Simulation summary

1. Ta2CrMn (No. 123): BEEF-vdW lowest optical phonon frequency at Γ (imaginary shown as negative) 98.02 cm⁻¹
2. Na2HgSiS2Se2 (Fmm2): PBEsol (remark: doubtful) hole effective mass (harmonic mean over directions) 0.966 m₀
3. ZrAlC2 (No. 123): HSE06 V/N 11.6 A^3/atom
4. NbVW (No. 164): PBEsol V/N 15.3 A^3/atom
5. InGa2PSb2 (P3m1): TASK density of states within about 0.2 eV of the Fermi energy 0.050 states/eV per atom
6. BaPbNb2N2O4 (No. 107): BLYP (remark: doubtful) effective mass of electrons 0.60 m₀
7. Pb2CdSn2S5 (No. 166), biaxially strained by +0.75% in the (0001) plane: r2SCAN theoretical minimum direct band gap 0.474 eV
8. YSO (No. 64): r²SCAN+D3(BJ) V/N 16.4 A^3/atom